{"formula": "amino-functionalized (001) facet of monoclinic-phase HfO2, carrying 3.8 NH2 bridges and 3.8 OH bridges per nm²", "case": "N atom (in C8H25N4Sn; bonded to 2 C and Sn; one of 2 alike) of reacted Sn(NMe2)4 (turned into C8H25N4Sn (with H from the slab, on Hf and N)), adsorbed at a surface density of 0.95 × 10¹⁴ per cm²", "xc": "HSE06 ΔSCF on r2SCAN+rVV10 geometries", "remark": "its lab check passed, but had no case like this; the surface is metastable, as it has a lower form; other products may be lower", "binding energy Eb of the nitrogen 1s level with respect to the vacuum level of the surface without adsorbates (calibrated to one measured line) [eV]": 402.11}
{"formula": "β-Si3N4 (0001) with surface densities of 6.0 nm⁻² for OH and 6.0 nm⁻² for NH", "case": "N atom (in C8H25N4Zr; bonded to H, 2 C and Zr) of reacted Zr(NMe2)4 (turned into C8H25N4Zr (with H from the slab, on O)), adsorbed at a surface density of 0.67 × 10¹⁴ per cm²", "xc": "PBEsol ΔSCF on r2SCAN+rVV10 geometries", "remark": "its lab check passed, but had no case like this; the surface is metastable, as it has a lower form; other products may be lower", "binding energy Eb of the nitrogen 1s level with respect to the vacuum level of the surface without adsorbates (calibrated to one measured line) [eV]": 405.87, "N 1s binding energy shift relative to the substrate peak [eV]": 2.96}